Simulation summary

Experiment gives Ni2TiAl (Fm-3m) a = 5.86 Å (L2_1). Calculations on Ni2TiAl (space group Fm-3m) with optB86b-vdW yield a length of lattice vector a of 5.860 angstrom.